Simulation summary

[MACE-MPA-0 (machine-learned potential)] SnPb₂Se₄ in Cm, no. 8 (remark: doubtful: it includes the strain energy of another functional's geometry): mixing energy relative to Sn₃Se₄ and Pb₃Se₄ in the R-3m structure = 16.93 meV per atom